r2SCAN + one-dimensional multiphonon theory with HSE06 coupling gives Pd_Si in c-silicon (total magnetic moment 1 μB for q = +1 and 0 μB for q = 0) (remark: the spin is unsure; from an extrapolated curve; such values missed their lab check badly, and real capture can be far faster) a hole-capture cross section of the 0 charge state at 300 K, direct multiphonon process of 6.7e-15 cm².

DD-r2SCAN + one-dimensional multiphonon theory with HSE06 coupling gives B on Si's site in beta-Si3N4 (P63/m) (net spin 1 μB at charge 0 and 0 μB at charge -1) (remark: from an extrapolated curve; near or past the s-wave limit, so it only shows fast capture; such values missed their lab check badly, and real capture can be far faster) a hole-capture cross section of the -1 charge state at 300 K, direct multiphonon process of 7.5e-14 cm².

r2SCAN + one-dimensional multiphonon theory with HSE06 coupling predicts that Mg_Hf in monoclinic hafnium dioxide (total magnetic moment 1 μB for q = -1 and 0 μB for q = -2) (remark: one charge is never the lowest (negative U); the host also self-traps holes; from an extrapolated curve; near or past the s-wave limit, so it only shows fast capture; such values missed their lab check badly, and real capture can be far faster) has a hole-capture cross section of the -2 charge state at 300 K, direct multiphonon process of 1.9e-12 cm².

r2SCAN + one-dimensional multiphonon theory with HSE06 coupling gives Zn_Ga in IGZO (P2/m) (ordered cations, spin moment of 1 μB in the 0 charge state and 0 μB in the -1 charge state) (remark: from an extrapolated curve; other routes probably dominate; such values missed their lab check badly, and real capture can be far faster) a hole-capture cross section of the -1 charge state at 300 K, direct multiphonon process of 2.5e-16 cm².

HISS + one-dimensional multiphonon theory with HSE06 coupling gives Cd_Si in 4H-silicon carbide (at a hexagonal (h) Si lattice site, total spin moment 1 μB in the -1 charge state and 0 μB in the -2 charge state) (remark: from an extrapolated curve; other routes probably dominate; such values missed their lab check badly, and real capture can be far faster) a hole-capture cross section of the -2 charge state at 300 K, direct multiphonon process of 1.9e-19 cm².

HSE06 + one-dimensional multiphonon theory predicts that interstitial F in wurtzite GaN (P63mc) (net spin 1 μB at charge 0 and 0 μB at charge -1) (remark: one charge is never the lowest (negative U); such values missed their lab check badly, and real capture can be far faster) has a direct nonradiative multiphonon electron capture cross section at T = 300 K, initial charge state 0 of 7.8e-19 cm², a direct nonradiative multiphonon electron capture cross section at T = 150 K, initial charge state 0 of 3.1e-19 cm², a direct nonradiative multiphonon electron capture cross section at T = 450 K, initial charge state 0 of 1.5e-18 cm², an electron capture coefficient Cn at 300 K by direct multiphonon capture, initial charge state 0 of 2e-11 cm³/s and an apparent activation energy for thermally activated electron capture, from σn(T) near 300 K, capture at charge 0 of 0.04 eV.